Calculated properties

| crystal | space group | theory | remark | calculated VBM–CBM gap [eV] | measured |
|---|---|---|---|---|---|
| RbF | P63/mmc | DD-r2SCANH with spin-orbit coupling | - | 11.12 | RbF (NaCl structure, Fm-3m): band gap = 10.3 eV |
| Al2O3 | P-31m | r2SCAN | - | 3.43 | Al2O3 (phase not stated): band gap = 8.86 eV |
| SmYGe2 | Pmn21 | PBEsol | 4f levels left out | 0.00 | - |
| CaCdCo6F16 | I422 | r2SCAN+U | - | 4.09 | - |
| CsAlI4 | Pnma | r2SCAN+rVV10 | - | 3.67 | - |
| Mg9Ni6Ga4O21 | P1 | HSE06 | - | 4.69 | - |
| AcAsSe | Pnma | HSE06 | - | 1.03 | - |
| CaLa5Si12ON21 | P1 | HSE06 | - | 4.47 | - |
| NaGdRu3Si3 | P4/nmm | r2SCAN | - | 0.00 | - |
| AgMg2AlS4 | I-4 | HSE06 | - | 3.46 | - |
| Ca2MgScAlSiO8 | P21/m | HSE06 | - | 6.39 | - |
| RaGeSi5N8 | Pmn21 | HSE06 | - | 3.80 | - |